DFT results

- trigonal WMoSe<sub>2</sub>Te<sub>2</sub> [P3m1], Mo<sub>W</sub><sup>×</sup> (site 1 of 2), 36-atom supercell, elemental reference states: LDA (remark: doubtful: it includes the strain energy of another functional's geometry) formation energy -0.51 eV
- tetragonal HfZrC<sub>2</sub> [P4/mmm], V<sub>Hf</sub><sup>×</sup>, 32-atom supercell, elemental reference states: PBEsol formation energy 9.55 eV
- cubic Cd<sub>3</sub>ZnS<sub>4</sub> [P-43m], V<sub>Cd</sub><sup>×</sup>, 32-atom supercell, elemental reference states: LDA (remark: doubtful: it includes the strain energy of another functional's geometry) formation energy 4.28 eV
- WO3 [Pm-3m], neutral H interstitial, 32-atom cell, W-rich: PBEsol formation energy 2.38 eV
- rhombohedral SnSi<sub>5</sub>N<sub>8</sub> [R-3m], V<sub>N</sub><sup>×</sup> (next to 4 Si), 28-atom supercell, elemental reference states: r2SCAN formation energy 5.13 eV
- rhombohedral Ti<sub>2</sub>Ni<sub>2</sub>AlSb [R3m], V<sub>Ni</sub><sup>×</sup> (next to 3 Al, 1 Sb and 4 Ti), 24-atom supercell, elemental reference states: LDA (remark: doubtful: it includes the strain energy of another functional's geometry) formation energy 2.96 eV
- rhombohedral GST-124 [R-3m], Te<sub>i</sub><sup>×</sup>, 28-atom supercell, elemental reference states: r2SCAN (remark: doubtful: it includes the strain energy of another functional's geometry) formation energy 2.52 eV
- β-Ge3N4 [P63/m], neutral N vacancy (site 2 of 2), 28-atom cell, N-rich: WC (remark: doubtful: it includes the strain energy of another functional's geometry) formation energy 2.88 eV
- hexagonal titanium monoaluminide [P-6m2], V<sub>Al</sub><sup>×</sup>, 36-atom host supercell, Ti-rich regime: PET-OMat-S (machine-learned potential) formation energy 1.94 eV
- triclinic MnBi<sub>2</sub>Se<sub>2</sub>Te<sub>2</sub> [P1], V<sub>Se</sub><sup>×</sup> (next to 3 Bi), 28-atom supercell, elemental reference states: rVV10 formation energy 1.59 eV
- rhombohedral TiNbCN [R3m], V<sub>Nb</sub><sup>×</sup>, 28-atom supercell, elemental reference states: PBE formation energy 3.28 eV
- Zr<sub>2</sub>AlN MAX phase, V<sub>Al</sub><sup>×</sup>, 32-atom supercell, elemental reference states: optB88-vdW (remark: doubtful: it includes the strain energy of another functional's geometry) formation energy 3.00 eV
- stannic sulfide, V<sub>S</sub><sup>×</sup> in a sheet, 36-atom host supercell, Sn-rich regime: PBEsol formation energy 1.13 eV
- Si2CGe [P-4m2], neutral C-on-Ge antisite, 32-atom cell, from the pure elements: SevenNet-0 (machine-learned potential) (remark: doubtful: it relaxed to a cell whose proportions differ from the given one's by over 8%) formation energy 0.25 eV
- orthorhombic MoCr<sub>2</sub>Si<sub>6</sub> [C222], V<sub>Mo</sub><sup>×</sup>, 36-atom supercell, elemental reference states: PBE (remark: doubtful: it includes the strain energy of another functional's geometry) formation energy 2.85 eV
- hexagonal copper indium disulfide [P6<sub>3</sub>/mmc], In<sub>i</sub><sup>×</sup>, 32-atom supercell, elemental reference states: RPBE (remark: doubtful) formation energy 0.33 eV